DFT results

Zr4Ir4SiGe3 in Pm
functional: r2SCAN
density: 11.50 g/cm³
mean distance to the nearest neighbour: 2.587 Å
lattice constant a: 6.599 Å
lattice constant b: 4.019 Å
lattice constant c: 7.512 Å
β of the conventional cell: 90.11 °